First-principles data

r2SCAN+U gives the Mn(2p3/2) photoemission peak of F<sub>6</sub>MnNi [No. 148] a binding energy relative to the valence band maximum of 643.85 eV.